{"formula": "Sc5Ti3N8", "sg": "R-3m", "xc": "DFT-r2SCAN", "particle elongation (Gibbs–Wulff construction)": 1, "particle flatness (Wulff model)": 1, "dominant facet family's share of the equilibrium crystal shape (ECS) area [%]": 100, "average surface energy of the equilibrium crystal shape [J m-2]": 1.42, "formation energy of a 5-nanometer particle [eV atom⁻¹]": -1.952, "particle sphericity from the Wulff construction": 0.81}
{"formula": "AsTe3", "sg": "P-1", "xc": "r²SCAN+rVV10", "shear modulus G [GPa]": 12, "elastic modulus [GPa]": 29}
{"formula": "Mg3Se2I2", "sg": "R-3m", "case": "(0001) surface", "xc": "DFT-r2SCAN", "surface energy [J m-2]": 0.02}
{"formula": "strontium tetrafluoroberyllate", "sg": "I41/a, no. 88", "xc": "DFT-r2SCAN", "calculated bandgap energy [eV]": 8.64}
{"formula": "VNbSn2B4O6N4", "sg": "P312, no. 149", "xc": "DFT-r2SCAN", "calculated bandgap energy [eV]": 0.84}
{"formula": "Ba2AgWO6", "sg": "I4/m", "xc": "DFT-r2SCAN", "bulk modulus K [GPa]": 118}
{"formula": "Mg2ZnS3", "sg": "Cmc21", "case": "(100) surface", "xc": "DFT-r2SCAN", "surface energy [J m-2]": 0.56}
{"formula": "Zn2V4C3", "sg": "P-3m1, no. 164", "xc": "DFT-r2SCAN", "density [g/cc]": 6.27, "decomposition energy ΔE_d (compound minus competing phases) [meV/atom]": 55, "atomisation energy per atom [eV atom⁻¹]": 5.38, "density of states at the Fermi energy [per eV per atom]": 0.44}